Computed values

hydroxylated anatase TiO2(001) surface (4.7 terminal OH/nm²), Cl atom (in Cl3Ti; bonded to Ti; one of 2 alike) of the adsorbed product of the step O-H* + TiCl4 → O-TiCl3* + HCl, coverage 0.78 per nm² / HSE06 ΔSCF on r2SCAN+rVV10 geometries (remark: not checked against measurements; the real surface's full reconstruction is left out; the product may have lower forms) / E_B(Cl 2p3/2) − E_B(Cl 2p3/2, Cl bonded to Ti in TiCl4 gas): -2.02 eV
near-interface V_O, SiO2 on the polar faces of GaN, 1.4 Å into the amorphous SiO2 from interface 2, the N face, (000-1), of GaN against SiO2, at a site bonded to 2 Si / HISS (remark: one site in one model; includes a wider rearrangement of the stack; not converged with the cell's size; the same calculation in HSE06 missed its lab check) / disproportionation energy U_eff for 2 D^q → D^(q+1) + D^(q−1), q = +1: -2.53 eV
gas-phase ion-pair formation e⁻ + SiMe3(iPr) → SiMe3⁻ + iPr⁺ + e⁻ / r2SCAN-D4//ωB97X-D3(BJ) (remark: not checked against measurements) / 0 K thermochemical threshold energy: 9.96 eV
gaseous [B(SiH3)3]2 / PBE0-D3(BJ) / smallest B-Si interatomic distance, central atom to ligand: 1.950 angstrom / longest boron-silicon distance from centre to ligand: 2.080 angstrom / central B atomic charge from intrinsic atomic orbitals: -0.73 e / q_Bader(B), central atom: -0.97 e / M–M distance, where M is the central atom: 1.859 angstrom
4H-SiC [P63mc], As on Si's site next to a vacancy of Si, 4H polytype, charge -2, spin 1/2, on the quasi-cubic site of Si and the quasi-cubic site of Si, about C1 symmetry, nucleus: As with 4 C at 1.81 to 1.96 Å, part of the defect, 4.87 Å from the atom with the most spin / DD-PBE0 on HSE06 geometries / ⁷⁵As nuclear quadrupole coupling constant: -85.1 MHz / site spin magnetisation (Voronoi-cell integration): 0.002 electrons
amorphous In-Ga-Zn oxide (In:Ga:Zn = 3:1:1), O atom (bonded to 2 In, 1 Ga and 1 Zn; 3.04 Å from the defect) at interstitial H (charge +1; as a hydroxyl; nearest metals Ga at 2.4 Å, Zn at 2.7 Å, Zn at 2.8 Å, Zn at 2.9 Å and Ga at 3.0 Å) / HSE06 on r2SCAN geometries (remark: such values missed their lab check; a learned potential made the glass; the sign means little, as η is near 1) / C_Q (e²qQ/h) of ¹⁷O: 2.21 MHz
a-InGaZnO4 (cooling rate 3 K/ps), Ga atom (with a share of the trapped electrons; neighbours O at 1.86, 1.91 and 1.93 Å; nearest metal Zn at 2.54 Å; 1.45 Å from the defect) at an O vacancy (charge 0; the missing O was bonded to 1 In, 1 Ga and 2 Zn; nearest metals Ga at 1.5 Å, Zn at 1.5 Å, In at 2.2 Å, Zn at 2.5 Å and Zn at 3.6 Å) / r2SCAN (remark: a learned potential made the glass) / excess s-electron population in the atomic sphere over that of the same atom in the absence of the defect: 0.09
hydroxylated monoclinic ZrO2(-111), with 4.5 bridging OH per nm², (ethylcyclopentadienyl)(pyrrolyl)ruthenium adsorbed, 1.33 nm² cell / ωB97M-V//r2SCAN+rVV10 (remark: not checked against measurements) / molecular ΔE_ads (negative for binding): -1.80 eV